Simulation summary

## Fe12Y11C18 (space group I-43m)
r²SCAN results
mean atomic volume: 12.7 A^3/atom

## AcNaS2 (space group I41/amd)
r2SCAN+rVV10 results
mean atomic volume: 27.2 A^3/atom

## Ta4Sr3KO12 (space group Im-3)
r²SCAN results
width of the transparency window above the lowest plasmon: 3.05 eV
width of the photon-energy interval showing hyperbolic behaviour: 0.00 eV
chroma: 93
lightness index L*: 59
a* (redness/greenness): 54
b* value: 75

## SC16 GaAs (space group Pa-3)
r2SCAN+rVV10 results
B_0: 71 GPa
expt.: GaAs (phase not stated): bulk modulus = 75.5 GPa (298 K, cubic, from single-crystal elastic constants)

## WAl4 (space group Cm)
r²SCAN results
ω_p,mid/ω_p,max (principal values): 0.69
planar-surface α_s: 49 %
T_vis (daylight, 10 nm thick film): 17 %
plasmonic figure of merit −ε′/ε″ at 350 nm: 0.00
reflectivity R(λ = 350 nm): 54 %
difference in reflectivity between polarization directions at a wavelength of 350 nm: 1 points

## LiSb3Te2 (space group P-3m1)
PBEsol results
formation energy from the elements: -0.24 eV per atom

## NaK2SbSeS3 (space group Pnma)
r2SCAN+rVV10 results
mean atomic volume: 28.9 A^3/atom

## AuSiAs (space group R3m)
HSE06+D3 results
remark: without LO-TO splitting
ω_max(Γ): 503 cm⁻¹